{"formula": "AlGeTa", "sg": "C2/c, no. 15", "xc": "r²SCAN", "permittivity at 633 nm (ε1)": 7.5, "permittivity at 633 nm (ε2)": 20}
{"formula": "ScHf4Zr4", "sg": "I4/mmm", "xc": "r²SCAN", "permittivity at 633 nm (ε1)": -5.4, "permittivity at 633 nm (ε2)": 16}
{"formula": "Au5Mg4Sn", "sg": "P4/mmm, no. 123", "xc": "r²SCAN", "permittivity at 633 nm (ε1)": -31, "permittivity at 633 nm (ε2)": 18}
{"formula": "AlLa3Mg2", "sg": "P-3m1, no. 164", "xc": "r²SCAN", "permittivity at 633 nm (ε1)": -2.7, "permittivity at 633 nm (ε2)": 23}
{"formula": "Al6NiPd5", "sg": "Immm, no. 71", "xc": "r²SCAN", "permittivity at 633 nm (ε1)": -5.3, "permittivity at 633 nm (ε2)": 3.1}
{"formula": "Pt4Au", "sg": "R-3m", "xc": "r²SCAN", "permittivity at 633 nm (ε1)": -19, "permittivity at 633 nm (ε2)": 21}
{"formula": "AgGaIn2", "sg": "P4/mmm, no. 123", "xc": "r²SCAN", "permittivity at 633 nm (ε1)": -39, "permittivity at 633 nm (ε2)": 22}
{"formula": "TaW6Mo5", "sg": "Immm", "xc": "r²SCAN", "permittivity at 633 nm (ε1)": 0.57, "permittivity at 633 nm (ε2)": 26}
{"formula": "La4AsPSe2", "sg": "P2/m", "xc": "r2SCAN+rVV10", "permittivity at 633 nm (ε1)": 5.0, "permittivity at 633 nm (ε2)": 1.0}
{"formula": "YZr5N6", "sg": "C2/m", "xc": "r²SCAN", "permittivity at 633 nm (ε1)": -11, "permittivity at 633 nm (ε2)": 1.2}
{"formula": "SnMo6S8", "sg": "R-3", "xc": "r²SCAN", "permittivity at 633 nm (ε1)": 15, "permittivity at 633 nm (ε2)": 12}
{"formula": "Mg2Ni6N", "sg": "Fm-3m", "xc": "r²SCAN", "permittivity at 633 nm (ε1)": -2.2, "permittivity at 633 nm (ε2)": 12}
{"formula": "half-Heusler AuBiCa", "xc": "r2SCAN+rVV10", "permittivity at 633 nm (ε1)": 10, "permittivity at 633 nm (ε2)": 19}
{"formula": "AsBaBiCu", "sg": "P4/nmm, no. 129", "xc": "r2SCAN+rVV10", "permittivity at 633 nm (ε1)": 0.63, "permittivity at 633 nm (ε2)": 2.3}
{"formula": "CCa2GaNi2", "sg": "Immm, no. 71", "xc": "r²SCAN", "permittivity at 633 nm (ε1)": 0.46, "permittivity at 633 nm (ε2)": 16}
{"formula": "Al6CoGe2", "sg": "P-62m, no. 189", "xc": "r²SCAN", "permittivity at 633 nm (ε1)": 12, "permittivity at 633 nm (ε2)": 41}